Calculated properties

- intermetallic Ag3Al5 in P4mm: MS-B86bl electronic density of states near the Fermi level (within about 0.2 eV) 0.274 states/eV per atom
- intermetallic Mn4ZnAl in Cmmm: r2SCAN electronic density of states near the Fermi level (within about 0.2 eV) 0.835 states/eV per atom
- CaGaN (calcium gallium nitride) in P42/mmc: HSE06 electronic density of states near the Fermi level (within about 0.2 eV) 0.296 states/eV per atom
- intermetallic Rh2Cu3 in I4/mmm, at a pressure of 16 GPa: HISS (remark: doubtful: it relaxed to a cell whose proportions differ from the given one's by over 8%) electronic density of states near the Fermi level (within about 0.2 eV) 0.376 states/eV per atom, spin polarization ratio near the Fermi energy -34.32 %, maximum site-projected spin moment 1.255 μB
- intermetallic Sc2HfPt2 in P-3m1: SCAN electronic density of states near the Fermi level (within about 0.2 eV) 0.479 states/eV per atom
- NbN (niobium nitride) in Cm: revTPSS electronic density of states near the Fermi level (within about 0.2 eV) 0.358 states/eV per atom, mean magnitude of the group velocity on the Fermi surface 2.759 10⁵ m/s
- HfTiNbN3 (hafnium titanium niobium nitride) in I4mm, at a pressure of 3 GPa: r2SCAN electronic density of states near the Fermi level (within about 0.2 eV) 0.314 states/eV per atom
- TaTiN2 (tantalum titanium nitride) in Pmn21: LAK electronic density of states near the Fermi level (within about 0.2 eV) 0.430 states/eV per atom